| Formula | Space group | Theory | Result |
|---|---|---|---|
| Sr2GaTcO6 | #225 | r2SCAN meta-GGA | permittivity at 633 nm (ε1) 4.5; permittivity at 633 nm (ε2) 0.08 |
| Mg5Pd2Ga5 | #12 | r2SCAN meta-GGA | colour CIELAB (L*) 86; colour CIELAB (a*) 1; colour CIELAB (b*) -1; colour CIELAB (C*) 1 |
| TlAuPaTe3 | #11 | r²SCAN+rVV10 | hole mass (along [101]) 13 m_e |
| CrPd4Pt | #47 | r2SCAN meta-GGA | log moment slope with log volume 0.80; hydrostatic bulk modulus 186 GPa |
| La2Rh5Ga4 | Fmmm | r2SCAN meta-GGA | mean Bader charge (La) 1.61 e; mean Bader charge (Rh) -0.84 e; mean Bader charge (Ga) 0.25 e |
| cubic perovskite RbSrCl3 | - | r²SCAN+rVV10 | elastic constant (C11) 61.0 GPa; elastic constant (C12) 5.9 GPa; elastic constant (C44) 5.4 GPa |
| GdCrTeO6 | P-31c | r²SCAN+U | distance to the next valence band of its spin 0.00 eV |
| SrCa3Sn2 | Pmc21 | r2SCAN meta-GGA | hole mass (along c) 0.20 m_e; hole mass (along b) 1.6 m_e; hole mass (along a) 2.0 m_e |